H(i)-O(i) in bixbyite indium(III) oxide in Ia-3, #206 (charge -1, atom: O with 4 In at 2.03 to 2.53 Å and 1 O at 2.44 Å, 2.4 Å from the defect) was studied in DFT (r2SCAN), where its QTAIM atomic charge of O in the ground state equals -1.28 e and its Bader charge difference Δq of O (defective minus pristine crystal) equals 0.01 e.

Within r²SCAN+rVV10 with HSE06 band edges, Na(Al) in zincblende aluminum antimonide (remark: spin-orbit coupling matters here, and is left out) is found to have a double acceptor level (-/2-) above E_v of 0.90 eV and a double acceptor level (-/2-) below E_c of 0.86 eV.

Within RPBE//rev-vdW-DF2, CCHCHCHC* dissociation into CHCHCHC* and C* on the Al-terminated γ-TiAl(110) surface (remark: not checked against measurements) is found to have a ΔE_rxn (species adsorbed separately) of 0.35 eV.

Within transition-state theory on ωB97M-V//r²SCAN+rVV10, the reaction C4H12NOSi* + H2 → C4H13NOSi + H* at a full inhibitor layer of bis(dimethylamino)dimethylsilane (bound by SiMe2(NMe2)2 + H* → SiC4H12N* + C2H7N; 1.8 per nm²) on non-crystalline Al2O3 with 7.2 surface OH groups per square nanometer (at a gas pressure of 10 Pa, in a 1.11 nm² simulation cell) (remark: r2SCAN+rVV10 missed its lab check on layers' densities and losses; an unconfirmed saddle; one patch of a glass that a learned potential made; the slab has a lower form; with estimated vibrations) is found to have an Arrhenius activation energy E_a with the adsorbed state as initial state, T = 250 °C of 1.91 eV, a log10 of the first-order rate constant for reaction of the adsorbed species, in s⁻¹, at 250 °C of -5.3 and a log10 of the reaction probability at 250 °C of -20.1.

the reaction Ni(cyclo[C(CHCH3)CHCHCHCH])* → Ni* + cyclo[C(CHCH3)CHCHCHCH]* on Ni-terminated δ-Ni2Si(100) (axes b < a < c) was studied in harmonic transition-state theory on RPBE//rev-vdW-DF2, where its log10(k_1/s⁻¹), forward step, T = 200 °C equals 3.8, its log10(k_1/s⁻¹), forward step, T = 300 °C equals 5.4, its log10(k_1/s⁻¹), forward step, T = 400 °C equals 6.6 and its lg(k_rev/s⁻¹) at 300 °C, site-normalised, unit coverages equals 9.1.

Within CCSD(T)//ωB97X-D3(BJ), gas-phase negative ion formation via e⁻ + CCl2I → CCl2 + I⁻ (remark: not checked against measurements) is found to have a thermochemical reaction threshold ΔE(0 K) of -1.41 eV.

Within HSE06-D3(BJ)//r²SCAN+rVV10 with a ωB97M-V cluster correction, the etch step (*Ge)(*Si)SiCl2 → the surface without it + SiCl2(g) (SiCl2 leaving; once the site has reacted with 1 HCl) on Si0.5Ge0.5(100)-(2×1), with one Cl on each dimer atom (1.22 nm² cell) (remark: not checked against measurements; includes the strain of a crowded layer; one random arrangement of the alloy; the product is barely a minimum) is found to have an energy of reaction to the adsorbed products, desorption energy not included of 2.31 eV.

Within one-shot HSE06 on r²SCAN+rVV10 orbitals and geometries, a freestanding Hf0.5Zr0.5O2 membrane with (111) faces and 5 cation layers, derived from the polar oIII polymorph (Pca2_1) ([001] polar axis, layer-by-layer Hf/Zr ordering, biaxial strain ε = +3%, adsorbate-free) (remark: not checked against measurements; the k-mesh can miss a band edge) is found to have an electron affinity from the bulk CBM at the positive polar surface of 1.89 eV and an E_vac − E_CBM(bulk) at the negative polar face of 2.41 eV.

Na(Al) in zincblende aluminum arsenide was studied in DFT (r2SCAN) (remark: this charge state isn't settled), where its Bader charge of the Na atom in charge state 0 equals 0.81 e.

the Σ19 (331)[1-10] symmetric tilt grain boundary in CsCl-type RhAl was studied in DFT (r2SCAN) (remark: not checked against measurements), where its separation energy equals 2.85 J m-2.

the gas-phase reaction GeMe3(OEt) → GeMe3 + OEt was studied in ωB97M-V//PBE0-D3(BJ) (remark: not checked against measurements), where its bond-breaking enthalpy at 298 K equals 385.7 kJ/mol, its Gibbs energy change on reaction at 298 K and 1 bar equals 331 kJ/mol, its Gibbs energy change on reaction at 500 K and 1 bar equals 291 kJ/mol and its Gibbs energy change on reaction at 700 K and 1 bar equals 252 kJ/mol.

Within harmonic transition-state theory on optB88-vdW//rev-vdW-DF2, the loss of one H atom from adsorbed Ru(C2H5) to the Ru(0001) surface, leaving Ru(CH3CH)* and H* (remark: the same calculation in rev-vdW-DF2 missed its lab check on barriers) is found to have a log10(k_1/s⁻¹), forward step, T = 200 °C of 8.5, a log10(k_1/s⁻¹), forward step, T = 300 °C of 9.2, a log10(k_1/s⁻¹), forward step, T = 400 °C of 9.8 and a lg(k_rev/s⁻¹) at 300 °C, site-normalised, unit coverages of 7.8.

Within DFT (PBEsol), a random distribution of Zr on the Al sublattice of tetragonal Al3Zr (zirconium trialuminide) in I4/mmm, #139 (D0₂₃-type, 12.0 in every 100 lattice sites, corresponding to 16% of the aluminum sites) is found to have a typical spacing from one zirconium atom to the closest other zirconium atom of 2.98 Å, a typical separation of Zr from its nearest Al neighbour of 2.84 Å and a typical spacing from one aluminum atom to the closest other aluminum atom of 2.84 Å.

V_O with added H near the a-Al2O3/a-InGaZnO4 interface (at a depth of 5.1 Å in amorphous Al2O3 from interface 1) was studied in DFT (r2SCAN) (remark: one site in one model; the passivant doesn't stay bonded at the defect; this method missed its lab check), where its d(O-H), q = +3 equals 0.971 Å, its harmonic O-H stretching-mode wavenumber (q = +3) equals 3686 cm-1, its anharmonic O–H stretching frequency, charge state +3 equals 3511 cm-1, its harmonic ω(O-D) at charge state +3 equals 2683 cm-1 and its anharmonic O-deuterium stretching vibrational frequency in the +3 charge state equals 2590 cm-1.

Within DFT (r2SCAN), an O atom (neighbours Ga at 1.83 Å (which has 4 O), Ga at 1.87 Å (4 O), In at 2.16 Å (5 O); 2.41 Å from the defect) at an O vacancy (charge +2; the missing O was bonded to 3 In and 1 Ga; nearest metals In at 2.2 Å, In at 2.3 Å, Ga at 2.3 Å, In at 2.7 Å and In at 3.4 Å) in InGaZnO4 quenched into the amorphous state at 270 K ps⁻¹ (remark: such values missed their lab check; a learned potential made the glass; the structure isn't a minimum in HSE06) is found to have a C_Q(¹⁷O) of 5.73 MHz and a quadrupolar asymmetry parameter η_Q of 0.14.

A Zn atom (bonded to 4 O; 2.64 Å from the defect) at interstitial H (charge +1; as a hydroxyl; nearest metals Zn at 2.3 Å, Zn at 2.4 Å, Zn at 2.4 Å, In at 2.5 Å and Zn at 2.6 Å) in amorphous In-Ga-Zn oxide (In:Ga:Zn = 1:1:4) was studied in HSE06 on r²SCAN geometries (remark: such values missed their lab check; a learned potential made the glass; includes a lasting rearrangement of the glass), where its ⁶⁷Zn NQCC (C_Q) equals 27.9 MHz.

An O atom (bonded to 1 Ga and 3 Zn; to 1 In, 1 Ga and 2 Zn without the defect; 3.82 Å from the defect) at interstitial H (charge +1; as a hydroxyl; nearest metals Ga at 2.5 Å, Zn at 2.7 Å, In at 2.8 Å, Ga at 3.4 Å and Ga at 3.4 Å) in amorphous oxide with a metal composition of In:Ga:Zn = 1:3:2 was studied in LAK on r²SCAN geometries (remark: such values missed their lab check; a learned potential made the glass), where its C_Q(¹⁷O) equals -3.43 MHz.

The etch reaction SnF4(s) + TMEDA(g) → SnF4(TMEDA)(g) (TMEDA = tetramethylethylenediamine) of bulk SnF4 crystal in I4/mmm was studied in RPBE//r²SCAN+rVV10 (remark: only r2SCAN+rVV10 has a lab check's verdict), where its energy of the overall reaction per atom removed equals -1.15 eV.

The Cu-In pair (Cu on Ag's site and In on Ag's site) in Ag in Fm-3m (108-site supercell) was studied in DFT (r2SCAN) (remark: not checked against measurements; only an order of magnitude, with no vibrational entropy), where its common logarithm of the equilibrium pair formation constant at 100 °C (pairs over the product of unbound solutes, each normalised per host atom, at infinite dilution) equals 1.7 and its common logarithm of the equilibrium pair formation constant at 400 °C (pairs over the product of unbound solutes, each normalised per host atom, at infinite dilution) equals 1.6.

the RhCl(CO)2* → RhCl(CO)* + CO* step on Si-terminated RhSi(011), MnP prototype, with b < a < c was studied in optB88-vdW//rev-vdW-DF2 (remark: this method puts whole depositions too far uphill), where its ΔE_rxn (species adsorbed separately) equals 0.07 eV.

Within DFT (PBEsol), antipolar orthorhombic (Pbca) ZrO2 doped with 12.5 cat.% Fe, charge-compensated by oxygen vacancies on 3.12% of the O sites (stress-free, Zr28Fe4O62 SQS supercell, one configuration) (remark: not checked against measurements) is found to have a shortest pseudocubic lattice parameter of 5.011 Å, an intermediate edge length of the pseudocubic cell of 5.060 Å and a longest edge of the pseudocubic cell of 5.212 Å.

Within PBEsol on HSE06 geometries, Te(Si)-V(Si) in diamond cubic silicon (charge +1, spin 1/2, about Cs symmetry, nucleus: Si with 4 Si at 2.35 to 2.36 Å, 5.91 Å from the atom with the most spin, mean of 2 alike) is found to have an atomic spin population (Voronoi partitioning) of 0.017 electrons.

the reaction Al(CH3)Cl2* → AlCl2* + CH3* on Ni(111) was studied in harmonic transition-state theory on rev-vdW-DF2 (remark: this method missed its lab check on barriers; no saddle, as the path falls straight to the products), where its lg(k_rev/s⁻¹) at 300 °C, site-normalised, unit coverages equals 9.6 and its reactive sticking coefficient at 300 °C (log10) equals 0.0.

the gas-phase reaction Mo(C6H6)(CO)3 → Mo(CO)3 + C6H6 was studied in a collision-limit estimate on PBE0-D3(BJ) (remark: not checked against measurements), where its log10 of an upper bound on the high-pressure rate constant in s⁻¹ at 200 °C equals -8.9, its log10 of an upper bound on the high-pressure rate constant in s⁻¹ at 300 °C equals -4.1 and its log10 of an upper bound on the high-pressure rate constant in s⁻¹ at 400 °C equals -0.7.